Simulation summary

Compound, Space group, System, Method, Result
Hf2SnP, P6_3/mmc, tin-119 Mössbauer spectra, DFT (r2SCAN), Sn isomer shift relative to CaSnO3 or SnO2 1.92 mm/s; QS(Sn) 1.66 mm/s; V_zz(Sn) -20.0 ×10²¹ V/m²; electric field gradient asymmetry η at the tin nucleus 0.00
Sr2GdRuO6, I4/m, -, hybrid DFT (HSE06), calculated bandgap energy 2.34 eV
LiInSiO4, Pnma, -, DFT (r2SCAN), shear elastic modulus 63.8 GPa; E-modulus 161 GPa; Poisson ratio (ν) 0.26; crystal density 4.60 g/cm3; bulk modulus −V(∂P/∂V) 112 GPa; universal elastic anisotropy index 0.09
KLiRuBr6, P312, -, r2SCAN+rVV10 shifted to the HSE06 gap, calculated onset–gap separation (E_onset − E_gap) 0.01 eV; direct absorption edge (α = 10 μm⁻¹) 2.49 eV; coefficient of direct absorption for 589 nm light 0.78 per μm; photovoltaic efficiency limit of a 0.5 μm film from direct optical transitions 25.9 %
Mg2Pd8Sn, C2/m, -, DFT (r2SCAN), d_NN(Mg–Pd) 2.67 Å; d_NN(Pd–Sn) 2.71 Å; Pd–Pd nearest-neighbor distance 2.74 Å
BaYBS4, P21/m, -, DFT (r2SCAN), energy spacing of the two uppermost valence bands 0.40 eV
RbSrPSe4, P2_1/m, -, r2SCAN+rVV10, d_NN(P–Se) 2.20 Å; d_NN(Sr–Se) 3.11 Å; d_NN(Rb–Se) 3.50 Å
BaMgPt2Ga, I-4m2, -, DFT (r2SCAN), stiffness coefficient c11 110 GPa; stiffness coefficient c12 54.4 GPa; stiffness coefficient c13 71.4 GPa; stiffness coefficient c33 115 GPa; stiffness coefficient c44 30.7 GPa; stiffness coefficient c66 19.7 GPa
CaMoF5, P2_1/c, -, r2SCAN+U, depth of the opposite-spin VBM below the overall VBM 2.99 eV; E_CBM(opposite spin) − E_CBM 0.42 eV
Ti2NbNi, P4/mmm, -, DFT (r2SCAN), interband imaginary permittivity ε″ at 0.5 eV 92; interband imaginary permittivity ε″ at 0.75 eV 71; interband imaginary permittivity ε″ at 1 eV 56; interband imaginary permittivity ε″ at 1.25 eV 38; interband imaginary permittivity ε″ at 1.5 eV 27; interband imaginary permittivity ε″ at 2 eV 20
BaNiRuP2, I-4m2, -, DFT (r2SCAN), Curie temperature (Tc) 73 K; magnetic transition temperature (MFA) 102 K; Curie–Weiss θ 102 K; magnon bandwidth W 311 meV
C12H16N2O4S, C2, -, r2SCAN+rVV10, cell volume per atom 9.1 Å^3/atom